Calculated properties

Y4Hf3Ge3O18 in Cm; HSE (remark: doubtful); average electron effective mass: 0.65 m0
Sc$_{4}$Se$_{3}$Te$_{3}$ in R-3m, rhombohedral, (0001)-plane biaxial strain: +1.5%, cell clamped out of plane; r²SCAN+D3(BJ); average electron effective mass: 0.67 m0
Sr$_{2}$SnF$_{8}$ in C2/m, monoclinic; HSE; average electron effective mass: 0.73 m0
Ag$_{2}$HfS$_{2}$Se in C2/m, monoclinic, uniaxially strained by -1% along [010]; GGA-PBEsol (remark: doubtful); average electron effective mass: 0.40 m0